Computed values

formula & space group & case & theory & remark & result & experimental value \\
\hline
Si$_2$CGe & P-4m2 & (100) surface plane, 15.6 Å thin film & r2SCAN meta-GGA & - & density of electronic states g(E) within roughly 0.2 eV on either side of the Fermi level 0.104 states/eV per atom & - \\
Tl$_3$AlGa$_2$Se$_5$Te & Cm & - & revPBE+D3(BJ) & - & conduction-band effective mass 0.08 mₑ & - \\
Al$_3$As$_2$Sb & P3m1 & phosphorus incorporated on the antimony sublattice, 1 out of 4 & HSE06 hybrid DFT & - & calculated largest gap near E$_F$ 1.579 eV; calculated energy of the lowest unoccupied state relative to the highest occupied state 1.579 eV & - \\
RhCuF$_8$ & Imm2 & (100) surface plane, 6.2 Å thin film & DFT-LDA & - & maximum atom-resolved spin moment 0.696 Bohr magnetons & - \\
Al2InGa3Sb6 & Cm & neutral In-on-Sb antisite (site 3 of 4), 36-atom cell, from the pure elements & MACE-MPA-0 (machine-learned potential) & - & E$_f$ 1.08 eV & - \\
W$_3$Ge$_2$Si$_4$ & C2/m & - & r2SCAN meta-GGA & - & volume per atom 14.0 Å³/atom & - \\
1T-HfS$_2$ & P-3m1 & two-dimensional crystal, 2 monolayers & PBE0@PBE & - & electron affinity (EA) 4.50 eV & - \\
SnGeSeTe & R3m & bromine incorporated on the tellurium sublattice, 1 out of 7 & RPBE & doubtful: it includes the strain energy of another functional's geometry & energy of substitution 0.06 eV & - \\
Nb$_3$Mo$_4$ & C2/m & (110) surface plane, 4.4 Å thin film & GGA-PBE & - & density of electronic states g(E) within roughly 0.2 eV on either side of the Fermi level 1.213 states/eV per atom & - \\
Bi2Te3-type In$_2$Te$_3$ & - & two-dimensional crystal, 2 monolayers & DFT-LDA & - & cleavage energy 0.39 J/m^2 & - \\
Pb2SSe & R-3m & I substituting for Se, 1 in 7 & GGA-PBEsol & doubtful: it includes the strain energy of another functional's geometry & energy of substitution -0.12 eV & - \\
Pt2Mo-type VNi2 & Immm & (010) surface, 5.3 Å film & GGA-PBEsol & - & electron work function 4.15 eV & - \\
SnGe$_9$Si$_2$ & P3m1 & neutral tin-on-silicon antisite (site 1 of 2), supercell size: 36 atoms, reference: pure elements & PET-MAD-S 1.6 (machine-learned potential) & - & E$_f$ 0.04 eV & - \\
alpha-Hg$_2$MoO$_4$ & - & two-dimensional crystal, 2 monolayers & r2SCAN+rVV10 & - & average nearest-neighbor distance 1.906 Å; thickness between the outermost atoms 10.41 Å; average interlayer distance d 5.874 Å & - \\
In$_4$GaP$_2$Sb$_3$ & Cm & - & SCAN & doubtful: it includes the strain energy of another functional's geometry & E$_{mix}$ (ref. In$_5$P$_2$Sb$_3$ and Ga$_5$P$_2$Sb$_3$, both Imm2) 19.15 meV atom⁻¹ & - \\
Al2O3 & R3m & (11-20) surface, 10.6 Å film & rigid-ion Morse (force field) & - & surface energy σ 2.47 J/m^2 & Al2O3 (phase not stated): mean surface energy = 0.905 J/m² (polycrystal) \\